When subsurface interstitial F under the Cu(100) surface (the most weakly bound atom of an adsorbed layer of 5.1 F atoms/nm² (3 per cell), with the others left on the surface, most stable site 2.15 to 4.3 Å deep) is calculated with RPBE on rescaled rev-vdW-DF2 geometries (remark: the same calculation in rev-vdW-DF2 missed its lab check on pure metals; metastable, as a structure with another adatom moved lies lower), the energy relative to F on the surface is 2.81 eV.
When atomic fluorine incorporated interstitially just below the (110)-oriented W surface (F coverage 10.5 atoms/nm² (6 per cell), most weakly bound atom at its most stable site 2.15–4.3 Å below the surface, the rest staying adsorbed) is calculated with rev-vdW-DF2 (remark: this method missed its lab check on pure metals), the energy relative to F on the surface is 6.12 eV.
We ran BEEF-vdW on rescaled rev-vdW-DF2 geometries on subsurface F_i in TaSi2(10-12) (Si termination) (F coverage 9.8 atoms/nm² (10 per cell), most weakly bound atom at its most stable site 2.15–4.3 Å below the surface, the rest staying adsorbed) (remark: the same calculation in rev-vdW-DF2 missed its lab check on pure metals; the layer reconstructs the surface, and other reconstructions may be lower; metastable, as a structure with a displaced host atom lies lower; reference state: metastable, as a structure with a displaced host atom lies lower) and found that its energy relative to F on the surface is 3.41 eV.
We ran BEEF-vdW on rescaled rev-vdW-DF2 geometries on subsurface F_i in NiSi2(111) (Si termination) (adsorbate density 9.8 F nm⁻² (5/cell), lowest-energy subsurface position of the weakest-bound atom for depths down to 2.58 Å, remaining adsorbates on the surface) (remark: the same calculation in rev-vdW-DF2 missed its lab check on pure metals; reference state: metastable, as a structure with another adatom moved lies lower) and found that its energy relative to F on the surface is 2.23 eV.
When subsurface interstitial F under the Al-terminated NiAl(100) surface (the most weakly bound atom of an adsorbed layer of 4.5 F atoms/nm² (3 per cell), with the others left on the surface, most stable site up to 2.15 Å deep) is calculated with rev-vdW-DF2 (remark: this method missed its lab check on pure metals; metastable, as a structure with another adatom moved lies lower; reference state: metastable, as a structure with another adatom moved lies lower), the energy relative to F on the surface is 3.62 eV.